DFT results

Crystal, Case, Functional, Rh-N bond length in the transition state (breaking bond) [Å], TS imaginary mode frequency with a frozen slab (absolute value) [cm-1], net QTAIM charge on the adsorbate in the transition state [e], Zero-point energy correction to the forward activation energy [eV]
reaction Rh(Me-amd)(CO)* → Rh(CO)* + Me-amd* on Si-terminated MnP-type RhSi(011) (axes b < a < c), "Me-amd: N,N'-dimethylacetamidinate", rev-vdW-DF2, 3.05, 79, -1.10, -0.01